Computed values

r2SCAN+rVV10 predicts that FeTaTe3 (P21/m) has a shear modulus G of 22 GPa and a Young's modulus (Y) of 52 GPa.

r2SCAN+rVV10 gives monoclinic HgSn3SbAs (P21/m, no. 11) a shear modulus G of 20 GPa and a Young's modulus (Y) of 52 GPa.

r2SCAN gives monoclinic RbCo5S8 (C2/m, no. 12) a shear modulus G of 47 GPa and a Young's modulus (Y) of 118 GPa.

r2SCAN gives GaAl(BO3)2 (P2/c) a shear modulus G of 134 GPa and a Young's modulus (Y) of 334 GPa.

r2SCAN+rVV10 gives rhombohedral ScZrAsTe (R3m, no. 160) a shear modulus G of 61 GPa and a Young's modulus (Y) of 151 GPa.

r2SCAN gives ScSeS (P-1) a shear modulus G of 33 GPa and a Young's modulus (Y) of 82 GPa.

r2SCAN+rVV10 gives tetragonal Rb2TiTe5 (I4/mcm, no. 140) a shear modulus G of 10 GPa and a Young's modulus (Y) of 26 GPa.

r2SCAN+rVV10 predicts that orthorhombic calcium selenite (Pnma, no. 62) has a shear modulus G of 33 GPa and a Young's modulus (Y) of 86 GPa.